{"formula": "Be2SSe", "sg": "I-42d, tetragonal", "case": "at 4 gigapascals", "xc": "SevenNet-l3i5 (machine-learned potential)", "average volume per atom [Å³/atom]": 15.2}
{"formula": "Pd2CuSn2", "sg": "P-3m1, trigonal", "case": "using the Pd2AgSn2 cell parameters", "xc": "WC", "frequency of the lowest Γ-point optical mode (negative values denote imaginary frequencies) [1/cm]": 64.21}
{"formula": "B20 PdAl", "xc": "HSE12s+SOC", "density of electronic states g(E) within roughly 0.2 eV on either side of the Fermi level [states/eV per atom]": 0.212}
{"formula": "Ba10SrLa", "sg": "I4/mmm, tetragonal", "xc": "DFT-PBEsol", "average volume per atom [Å³/atom]": 54.6}